First-principles data

| Formula | Case | Functional | Remark | Result |
|---|---|---|---|---|
| α-cristobalite SiO₂(101) with a single-silanol density of 4.9 nm⁻² | reaction O-Zr(C5H5)(OH)2* + H2O → O-Zr(OH)3* + CpH (co-reactant's ligand exchange; following O-H* + ZrCp(NMe2)3 → O-Zr(C5H5)(NMe2)2* + HNMe2 and then O-Zr(C5H5)(NMe2)2* + H2O → O-Zr(C5H5)(NMe2)(OH)* + HNMe2 and then O-Zr(C5H5)(NMe2)(OH)* + H2O → O-Zr(C5H5)(OH)2* + HNMe2; the grafted Zr is bonded to one O of the surface), 1.63 nm² cell | transition-state theory on RPBE//r²SCAN+rVV10 | r2SCAN+rVV10 missed its lab check on barriers; a higher saddle may lie on the way; a lower path may exist | log_10 r for barrier crossing from the gas phase (r in s⁻¹ per unoccupied site, p = 1 Torr, T = 100 °C) -7.1; log_10 r for barrier crossing from the gas phase (r in s⁻¹ per unoccupied site, p = 1 Torr, T = 200 °C) -5.2; log_10 r for barrier crossing from the gas phase (r in s⁻¹ per unoccupied site, p = 1 Torr, T = 300 °C) -3.9; log_10 r for barrier crossing from the gas phase (r in s⁻¹ per unoccupied site, p = 1 Torr, T = 400 °C) -3.0 |
| clean Ge(001) 2×1 | reaction Si2H6(g) → Si2H5* + H* (dissociative adsorption) at neighbouring atoms of two dimers in one row (bare Ge and bare Ge), 2.56 nm² cell | transition-state theory on HSE06-D3(BJ)//r²SCAN+rVV10 | r2SCAN+rVV10 missed its lab check on barriers | lg(r/s⁻¹) per free surface site, gas → TS, 1 Torr, 300 °C 1.9; lg(r/s⁻¹) per free surface site, gas → TS, 1 Torr, 400 °C 1.8; lg(r/s⁻¹) per free surface site, gas → TS, 1 Torr, 500 °C 1.7; log10 of the surface reaction rate constant in s⁻¹, starting from the adsorbed state, at 300 °C 6.7; log10 of the surface reaction rate constant in s⁻¹, starting from the adsorbed state, at 400 °C 7.4; log10 of the surface reaction rate constant in s⁻¹, starting from the adsorbed state, at 500 °C 7.9 |